Simulation summary

According to PBEsol, YCo₂Ga₂ (space group I4/mmm, tetragonal) has an average DOS within approximately ±0.2 eV of the Fermi level of 0.607 states/eV per atom.
According to r2SCAN-L, Ti5Ir7 (space group P-3m1) has an average DOS within approximately ±0.4 eV of the Fermi level of 1.172 states/eV per atom.
According to r²SCAN, ordered ZnS₀.₆₂₅Se₀.₂₅Te₀.₁₂₅ (space group P3m1, trigonal) has an atomic volume of 21.4 Å³/atom.
At the PET-OMat-S (machine-learned potential) level, Hf4NiGaN2 (space group P-6m2) shows a G_VRH of 85.49 GPa, an E_VRH of 218.3 GPa, an elastic tensor component C11 of 271.2 GPa, an elastic tensor component C12 of 105.2 GPa, an elastic tensor component C13 of 112.6 GPa and an elastic tensor component C33 of 264.3 GPa.
According to PBEsol, Mn3Ge (space group Pm-3m) (+1.5% uniaxial strain along [001]) has an atomic volume of 11.6 Å³/atom.
According to r²SCAN, Ta7Cu6 (space group R-3m) (+1.5% biaxial strain in the (0001) plane) has a strain along the (0001) plane normal of -1.089 %.
At the HSE06 level, MgSnS₂ (space group P4/nmm, tetragonal) (cell parameters taken from MgSnSe₂) (remark: doubtful) shows an onset of the high-absorption region (α ≥ 10/μm) of 1.991 eV and a k (589 nm) of 0.780.
At the PBEsol+SOC level, SnHfReS₆ (space group P3m1, trigonal) shows an average DOS within approximately ±0.2 eV of the Fermi level of 0.284 states/eV per atom, a largest local magnetic moment (spin contribution) of 0.764 μB and a magnitude of the largest atomic orbital magnetic moment of 0.202 μB.